We ran r²SCAN+D3(BJ) on CaMgBiI (space group No. 166) and found that its m_h* (harmonic average over directions) is 0.351 m_0.